{"compound": "orthorhombic barium hydride", "method": "DFT-PBEsol", "lowest q = 0 optical phonon frequency ν_opt (minus sign if imaginary) [cm⁻¹]": 61.02, "mean clamped-ion dielectric constant": 4.590}
{"compound": "NdFe4Ni4Al4", "space_group": "I4/mmm, no. 139", "method": "DFT-PBE", "E_f [eV per atom]": -0.26}
{"compound": "SiGe", "space_group": "Pmma, no. 51", "system": "biaxial ε_∥ = -2%, (010) plane", "method": "rSCAN", "energy difference ΔE with respect to the unstrained lattice [meV/atom]": 10.92, "mean in-plane normal stress in the tension-positive convention [GPa]": -4.146}
{"compound": "ilmenite zinc metastannate", "method": "PBEsol+D3(BJ)", "E_f [eV per atom]": -1.75}
{"compound": "WMoO6", "space_group": "P4/mmm, no. 123", "method": "DFT-r2SCAN", "E_f [eV per atom]": -2.14}
{"compound": "Cr4O5", "space_group": "Cmcm, no. 63", "method": "MACE-MPA-0 (machine-learned potential)", "lowest q = 0 optical phonon frequency ν_opt (minus sign if imaginary) [cm⁻¹]": -45.94}
{"compound": "FeRu", "space_group": "P4/mmm", "system": "+1% uniaxial strain along [100], other dimensions held", "method": "DFT-PBE", "remark": "doubtful; without LO-TO splitting", "maximum zone-center phonon frequency (no LO-TO splitting) [cm⁻¹]": 154}
{"compound": "SrMg2Bi2", "space_group": "P-3m1, no. 164", "method": "DFT-PBE", "remark": "doubtful: it includes the strain energy of another functional's geometry", "E_f [eV per atom]": -0.59}
{"compound": "WReSe4", "space_group": "P-6m2", "method": "PBE+D3(BJ)", "length of lattice vector a [Å]": 3.256, "c [Å]": 12.70, "calculated density [g/cc]": 9.763, "mean distance to the closest neighbouring atom [Å]": 2.529}
{"compound": "Nb2CN", "space_group": "C2/m, no. 12", "system": "biaxial ε_∥ = -1.5%, (001) plane", "method": "DFT-PBE", "average DOS within approximately ±0.4 eV of the Fermi level [states/eV per atom]": 0.422, "energy difference ΔE with respect to the unstrained lattice [meV/atom]": 9.446, "mean in-plane normal stress in the tension-positive convention [GPa]": -9.489}
{"compound": "K5AgS3", "space_group": "P-62m, no. 189", "method": "PET-MAD-S 1.6 (machine-learned potential)", "remark": "doubtful: the cell is unstable against strain in DFT", "second-order elastic constant C11 [GPa]": 36.48, "second-order elastic constant C12 [GPa]": 28.84, "second-order elastic constant C13 [GPa]": 0.20, "second-order elastic constant C33 [GPa]": 21.70, "second-order elastic constant C44 [GPa]": -84.26}
{"compound": "In4Se3S", "space_group": "P3m1, no. 156", "method": "PET-OMat-S+D3(BJ) (machine-learned potential)", "V/N [Å3/atom]": 28.6}